DFT results

We ran AM05 on MgIn2SiO6 (R-3) and found that its calculated smallest direct gap is 2.251 eV.
We ran DD-RSH-CAM on BeMgCsF₅ (#1) and found that its calculated smallest direct gap is 13.25 eV.
We ran GW (G0W0 from r2SCAN) on Zn₄Be₂S₅Se (#156) and found that its calculated smallest direct gap is 3.415 eV.
When AlB₃P₃As (#6) is calculated with HSE, the calculated smallest direct gap is 1.274 eV.